First-principles data

La2ScGa2 (space group Immm) / optB86b-vdW (remark: doubtful: it includes the strain energy of another functional's geometry) / heat of formation -0.47 eV/atom
AsAu₂O₈P (space group No. 5) / PBEsol (remark: without LO-TO splitting) / highest-frequency Γ mode without LO–TO splitting 1011 cm^-1
ordered Ti₀.₂₅Hf₀.₇₅B (space group No. 25) / HSE06 / B_0 208 GPa
GaBP2 (space group P-4m2) / LDA / heat of formation -0.23 eV/atom
La3BiO3 (space group C2/m) / r²SCAN+D3(BJ)-ATM / atomic volume 22.3 Å³ per atom
BaSrTe2 (space group R-3m), +3% uniaxial strain along [11-20] / LDA / computed min. direct gap 2.004 eV
La-Pt-Sn compound LaPtSn₃ (space group No. 107) / N12 / atomic volume 25.0 Å³ per atom
BaNi2Ti2O7 (space group I4/mmm) / SevenNet-0 (machine-learned potential) (remark: not the ground state) / atomic volume 11.5 Å³ per atom